Calculated properties

Q: What does DFT-LDA give for ordered Ga0.5In0.5Sb in P3m1, #156?
A: The ρ_calc is 5.787 g/cm³, the average nearest-neighbor distance is 2.673 Å, the lattice parameter a is 4.410 Å, the c is 7.293 Å and the average of the 4 shortest interatomic distances from the In site is 2.762 Å.

Task: estimate the MACE-MPA-0 (machine-learned potential) result for CrTi2VC4 in C2/m, #12 ((100)-plane biaxial strain: +1.6%, cell clamped out of plane).
Answer: strain-induced change in total energy 9.510 meV atom⁻¹ and average in-plane stress (tensile positive) 10.00 GPa

Q: What does GGA-PBEsol give for Ti2HfMoSi4 in Pmm2, #25?
A: The mean density of states in a window of roughly ±0.2 eV centred on EF is 0.516 states/eV per atom.

Task: estimate the r²SCAN result for AuTlSe2 in I-4m2.
Answer: mean atomic volume 25.9 Å³ per atom

Task: estimate the r²SCAN result for Zr2N2S in P63/mmc (+3% uniaxial strain along [1-100]).
Answer: static k value 21.9

Task: estimate the GGA-PBEsol result for Ba2SrIrO6 in Fm-3m (-3% uniaxial strain along [001]) (remark: not the ground state).
Answer: near-EF spin polarization 25.41 % and uniaxial stress σ (positive in tension) -8.490 GPa

Task: estimate the PBE+D3(BJ) result for GeSbSe in Pnna, #52 (under biaxial strain of -0.75% in the (001) plane).
Answer: distance from Se to its farthest first-shell neighbor 2.404 Å and (001) out-of-plane strain 0.862 %

Q: What does GGA-PBEsol give for ZrSiC2 in P63mc (+1.2% biaxial strain in the (0001) plane)?
A: The (0001) out-of-plane strain is -0.662 %.

Task: estimate the PET-OMat-S (machine-learned potential) result for CdGeNSb in P3m1, #156.
Answer: bulk modulus B 54 GPa

Task: estimate the GGA-PBEsol result for CdCoSe2 in Cm, #8.
Answer: average of the 4 shortest interatomic distances from the Co site 2.363 Å

Q: What does mBJ give for ScCu2InO4 in P2/m (-0.5% biaxial strain in the (001) plane)?
A: The effective mass of electrons is 0.71 m_e.

Task: estimate the GGA-PBE result for CoPd in C2/m, #12 (under biaxial strain of +0.5% in the (100) plane).
Answer: lattice parameter a 8.909 Å, unit-cell parameter b 2.695 Å, c 4.594 Å, ρ_calc 10.23 g/cm³, average nearest-neighbor distance 2.545 Å and shortest Co nearest-neighbour distance 2.467 Å

Q: What does GGA-PBEsol give for GeBiSbTe4 in R3m (+2% biaxial strain in the (0001) plane)?
A: The lattice parameter a is 4.355 Å, the c is 38.69 Å, the ρ_calc is 7.163 g/cm³, the average nearest-neighbor distance is 3.010 Å, the shortest Te nearest-neighbour distance is 2.906 Å and the distance from Te to its farthest first-shell neighbor is 3.366 Å.

Q: What does r²SCAN give for TaHfW2N4 in Pmm2 (Pmm2 order with 44% unlike pairs)?
A: The mean density of states in a window of roughly ±0.4 eV centred on EF is 0.267 states/eV per atom.

Q: What does r²SCAN+rVV10 give for InB2N2P in Amm2, #38?
A: The mean atomic volume is 13.8 Å³ per atom.

Q: What does GGA-PBEsol give for a free-standing 2D crystal of PbGeS2Se2 (ε_biax = +2.4% in plane)?
A: The theoretical band gap is 0.00 eV.

Task: estimate the PBE+D3(BJ) result for SiPBr in Ima2, #46 (keeping the SiPI lattice).
Answer: theoretical Eg^dir 1.423 eV

Q: What does GGA-PBE give for Mo4Al2CO in P-3m1?
A: The total density of states (TDOS) at EF is 0.797 states/eV per atom.

Q: What does PBE+U give for HfTi2VO8 in Cm, #8 (under biaxial strain of -3% in the (001) plane)?
A: The maximum atom-resolved spin moment is 0.997 Bohr magnetons.

Task: estimate the revPBE result for CuZnO2 in F-43m, #216.
Answer: mean density of states in a window of roughly ±0.4 eV centred on EF 0.724 states/eV per atom and total-energy difference E − E(ordered P-4m2) -14.55 meV atom⁻¹

Task: estimate the PET-OMAD-S (machine-learned potential) result for InBN2 in P3m1, #156.
Answer: elastic stiffness constant C11 86.01 GPa, elastic stiffness constant C12 259.1 GPa, elastic stiffness constant C13 109.6 GPa, elastic stiffness constant C33 544.1 GPa and elastic stiffness constant C44 62.63 GPa

Task: estimate the SevenNet-l3i5 (machine-learned potential) result for CaSb2TiS6 in R3, #146.
Answer: shear modulus (VRH average) 10.96 GPa, VRH Young's modulus 28.97 GPa, elastic stiffness constant C11 46.92 GPa, elastic stiffness constant C12 27.55 GPa, elastic stiffness constant C13 16.58 GPa and elastic stiffness constant C33 34.74 GPa

Q: What does HSE06@PBE give for Mg2CdHgTe4 in Cm, #8 ((001)-plane biaxial strain: +1.5%, cell clamped out of plane)?
A: The theoretical band gap is 1.64 eV.

Task: estimate the GGA-PBEsol result for BaPbSn2O6 in Cm (remark: doubtful: it relaxed to a cell whose proportions differ from the given one's by over 8%).
Answer: minimum optical phonon frequency ω_min at the Γ point (imaginary modes negative) -34.88 cm^-1

Task: estimate the MACE-MPA-0 (machine-learned potential) result for RuFe5Pt2 in Cmmm, #65.
Answer: formation energy -0.04 eV per atom

Q: What does vdW-DF-cx give for TaSTe in R3m, #160?
A: The mean density of states in a window of roughly ±0.2 eV centred on EF is 0.975 states/eV per atom and the Fermi velocity averaged over the Fermi surface is 2.173 10⁵ m/s.

Q: What does r²SCAN give for TaZrSi2 in R-3m, #166?
A: The total density of states (TDOS) at EF is 0.562 states/eV per atom and the Fermi velocity averaged over the Fermi surface is 5.109 10⁵ m/s.

Q: What does BLYP give for Ti2PtNiSi2 in Pmn2_1, #31 (under biaxial strain of -1.5% in the (010) plane)?
A: The theoretical band gap is 0.00 eV.

Task: estimate the PET-OMAD-S (machine-learned potential) result for cubic RbPbI3 in Pm-3m, #221.
Answer: shear modulus (VRH average) 6.50 GPa, VRH Young's modulus 17.25 GPa, elastic stiffness constant C11 42.77 GPa, elastic stiffness constant C12 3.54 GPa, elastic stiffness constant C44 2.41 GPa and Poisson's ratio (Voigt–Reuss–Hill average) 0.327

Task: estimate the r²SCAN result for YB6 in Pm-3m.
Answer: mean atomic volume 9.8 Å³ per atom

Q: What does HSE06@PBE give for ordered Sn0.5Si0.5C in P6_3mc, #186 (uniaxial [11-20] strain of -1.5%)?
A: The theoretical Eg^dir is 3.298 eV.

Task: estimate the r²SCAN result for TaZr2TiSi8 in Amm2, #38.
Answer: mean density of states in a window of roughly ±0.4 eV centred on EF 0.350 states/eV per atom